- intermetallic BaAgSn (P-6m2, hexagonal): r2SCAN ΔE_f -0.54 eV per atom
- calcium lead tin telluride (CaPb₂SnTe₄) (P2/m, monoclinic): PET-OMat-S (machine-learned potential) ΔE_f -0.68 eV per atom
- double perovskite Ba₂ScNbO₆: LDA (remark: doubtful: it includes the strain energy of another functional's geometry) ΔE_f -3.65 eV per atom
- calcium indium lead bromide (CaIn₂PbBr₆) (R3, rhombohedral): r2SCAN ΔE_f -1.40 eV per atom
- stannite-type Cu₂MnGeSe₄: SCAN (remark: doubtful: it includes the strain energy of another functional's geometry) ΔE_f -0.42 eV per atom
- half-Heusler ZrIrAs: WC ΔE_f -0.93 eV per atom
- Bi2Sb2SeSTe4 (P2/m): r2SCAN+D3(BJ) ΔE_f -0.27 eV per atom
- ordered Sn₀.₅Ge₀.₅S₀.₅Se₁.₅ (P3m1, trigonal): RPA@r2SCAN ΔE_f -0.32 eV per atom
- MgPb₂SSe₂ (P3m1, trigonal): PBEsol ΔE_f -0.76 eV per atom
- molybdenum boride (Mo₂B₃) (Imm2, orthorhombic): HSE06 ΔE_f -0.41 eV per atom
- SnSSe (P3m1, trigonal): RPA@r2SCAN ΔE_f -0.52 eV per atom
- IrRuCu2Al4 (Cmm2): PBEsol ΔE_f -0.59 eV per atom
- ordered Ta₀.₅Nb₀.₅Cr₂ (F-43m, cubic): PBEsol ΔE_f -0.08 eV per atom
- intermetallic ScCu₂ (P6/mmm, hexagonal): HSE06 (remark: doubtful: it includes the strain energy of another functional's geometry) ΔE_f -0.17 eV per atom
- intermetallic Ta₂Rh (I4/mcm, tetragonal): MS-PBEl (remark: doubtful: it includes the strain energy of another functional's geometry) ΔE_f -0.32 eV per atom
- cesium mercury zirconium sulfide (Cs₂Hg₃Zr₂S₈) (P-1, triclinic): r2SCAN ΔE_f -1.11 eV per atom
- ordered GaP₀.₅As₀.₂₅Sb₀.₂₅ (P-4m2, tetragonal): LDA ΔE_f -0.26 eV per atom
- beryllium silver bromide (BeAg₂Br₄) (I-42m, tetragonal): rSCAN (remark: doubtful: it includes the strain energy of another functional's geometry) ΔE_f -0.84 eV per atom
- magnesium yttrium rhodium silicide (Mg₃Y₃RhSi₂) (P-62m, hexagonal): GAM ΔE_f -0.39 eV per atom
- barium strontium titanium sulfide (BaSrTiS₄) (P2₁/m, monoclinic): MACE-MPA-0 (machine-learned potential) ΔE_f -1.82 eV per atom
- intermetallic LaRuIrGa₂ (I-4m2, tetragonal): BLYP ΔE_f -0.61 eV per atom
- Zr4NiCo (I422): r2SCAN ΔE_f -0.24 eV per atom
- intermetallic Mg₆PtGa₂ (P-62m, hexagonal): TPSS (remark: doubtful: it includes the strain energy of another functional's geometry) ΔE_f -0.33 eV per atom
- Ge5Sn3 (R3m): HSE06 ΔE_f 0.06 eV per atom
- Ta3W2 (I4/mmm): revTPSS (remark: doubtful: it includes the strain energy of another functional's geometry) ΔE_f -0.07 eV per atom
- indium tantalum fluoride (InTaF₆) (R-3m, rhombohedral): rSCAN (remark: doubtful: it includes the strain energy of another functional's geometry) ΔE_f -3.12 eV per atom
- intermetallic TiRh₂Sn (I4/mmm, tetragonal): MS1 ΔE_f -0.86 eV per atom
- Hf3Ta5V4 (I4mm): rVV10 (remark: doubtful: it includes the strain energy of another functional's geometry) ΔE_f 0.10 eV per atom
- Pt4Pd3Si (I4/mmm): SevenNet-0 (machine-learned potential) ΔE_f -0.24 eV per atom
- HfZrTiTeSe₅ (P1, triclinic): r2SCAN (remark: doubtful: it includes the strain energy of another functional's geometry) ΔE_f -1.37 eV per atom
- silver titanium arsenide (AgTi₂As₃) (P-4m2, tetragonal): PET-OMat-S (machine-learned potential) ΔE_f -0.42 eV per atom
- Cu₃VS₂Te₂ (Cmm2, orthorhombic): mBEEF ΔE_f -0.48 eV per atom